Computed values

Calculations on ZrSnS2Se2 (#44) with PBE0 yield a computed minimum direct band gap of 1.345 eV.
Calculations on Zr8Pt2AgAu (#139) (biaxial ε_∥ = -2.4%, (100) plane) with r2SCAN+SOC yield a D(E) averaged from about 0.4 eV below to about 0.4 eV above E_F of 0.602 states/eV per atom.
Calculations on PdPtAuCu2 (#8) with HSE06 yield an E_f of -0.14 eV atom⁻¹.
Calculations on InScAl3N5 (#160) (-2.4% uniaxial deformation along [0001]) with HSE06 yield a computed E_g of 2.94 eV.
With SG4, we obtain for NiPdCu8In2 (#71) a D(E) averaged from about 0.4 eV below to about 0.4 eV above E_F of 0.399 states/eV per atom.
With HISS, we obtain for Fe9Ge (#12) (under an applied pressure of 20 GPa) a D(E) averaged from about 0.2 eV below to about 0.2 eV above E_F of 0.296 states/eV per atom, a spin polarization P close to the Fermi level of -34.53 % and a largest single-site spin moment (m_max) of 2.899 Bohr magnetons.
Calculations on Al4NPAs2 (#115) with PET-OMAD-S (machine-learned potential) yield a cell volume per atom of 18.4 Å³/atom.
Calculations on Sc4S (#166) (under an applied pressure of 1 GPa) with MACE-MPA-0 (machine-learned potential) yield a lowest zone-center optical phonon frequency (negative if imaginary) of 74.70 cm-1.
Calculations on Ta7WN8 (P-3m1) with PBEsol yield a computed E_g of 0.00 eV.
Calculations on Ti3AlB (#221) with LAK yield an E_f of -0.42 eV atom⁻¹.
Calculations on Al3PAs2 (#119) (under an applied pressure of 3 GPa) with vdW-DF3-opt1 yield a cell volume per atom of 21.3 Å³/atom.
With PBEsol on HSE06 bands with spin–orbit coupling, we obtain for InAlN2 (P3m1) a μ_h,ab (300 K) of 48.69 cm² V⁻¹ s⁻¹, a μ_h along c at 300 K of 0.515 cm² V⁻¹ s⁻¹, a hole mobility parallel to the applied stress at 300 K of 0.515 cm² V⁻¹ s⁻¹ and a mean hole mobility transverse to the applied stress at 300 K of 48.69 cm² V⁻¹ s⁻¹.
Calculations on B3As2Sb (#119) (biaxial ε_∥ = -1%, (001) plane) with PET-OMAD-S (machine-learned potential) yield a cell volume per atom of 14.8 Å³/atom.
Calculations on ZnS (#156) ((10-10) biaxial strain, ε_∥ = +2%, ε_⊥ = 0) with r2SCAN+D3(BJ)-ATM yield a computed E_g of 2.52 eV. When unstrained ZnS (cubic, F-43m) is measured, the band gap is 3.8 eV (single crystal).
With r2SCAN, we obtain for InGaP2 (#8) a lattice parameter a of 14.95 Å, a lattice constant b of 3.993 Å, a length of lattice vector c of 9.557 Å, a mass density of 4.471 g/cm^3, an average nearest-neighbour interatomic distance of 2.410 Å and a lattice angle β of the conventional cell of 105.7 deg.
Calculations on Ni2AgAu (P2/m) with HSE06 (remark: doubtful: the cell isn't fully relaxed) yield a D(E) averaged from about 0.2 eV below to about 0.2 eV above E_F of 0.236 states/eV per atom, a spin polarization P close to the Fermi level of -5.80 % and a largest single-site spin moment (m_max) of 1.025 Bohr magnetons.